Calculations on a neutral silicon vacancy (V_Si) (site 2 of 5) in Ge7Si5 [Pm] (24-atom simulation cell, Si-rich chemical potentials) with DFT (LDA) (remark: doubtful: it includes the strain energy of another functional's geometry) yield a ΔEf of 2.98 eV.
With DFT-PBEsol, we obtain for a substitutional magnesium impurity at the manganese site (Mg_Mn) in MnNi6Sb (manganese nickel antimonide) [P-6m2] (16.7% Mg substitution) (remark: not the ground state) a unit cell dimension a of 5.114 angstrom, a length of lattice vector c of 4.135 angstrom, a ⟨d⟩ from the doped site to its 12 NNs of 2.600 angstrom and a relative change in volume per atom of 0.504 %.
Calculations on a substitutional cobalt impurity at the platinum site (Co_Pt) in intermetallic PtNi3CuAl3 [P4mm] (1 out of 4) with DFT (LDA) yield a N(E) within ~0.4 eV of EF of 0.458 states/eV per atom.
With DFT (r2SCAN), we obtain for CGe2La2Mn2 [C2/m] a N(E) within ~0.2 eV of EF of 0.818 states/eV per atom, a polycrystalline shear modulus in the Voigt-Reuss-Hill approximation of 48.87 GPa, a Hill Young's modulus EH of 124.2 GPa, an isotropic Poisson ratio (VRH) of 0.270, an aggregate compressional wave velocity VP of 4.748 km/s and a vt (polycrystal) of 2.664 km/s.
With hybrid DFT (HSE06), we obtain for the (010) surface of HfZrCu3 [Cmcm] (12.6 Å film) a N(E) within ~0.2 eV of EF of 0.398 states/eV per atom.
With DFT (r2SCAN), we obtain for the (11-20) surface of Ca4N2BrI [R-3m] (3.7 Å film) a surface formation energy of 0.53 J m⁻².
Calculations on Br2Cl6NbTa [C2] with DFT (LDA) (remark: doubtful: it includes the strain energy of another functional's geometry) yield a ΔEf of -1.46 eV/atom.
Calculations on a substitutional calcium impurity at the strontium site (Ca_Sr) in Sr2AgAuO4 (strontium silver gold oxide) [C2/m] (1 out of 6) with DFT (r2SCAN) yield a theoretical largest energy gap near the Fermi level of 1.740 eV and a theoretical energy separation between the highest filled and lowest empty states of 1.740 eV.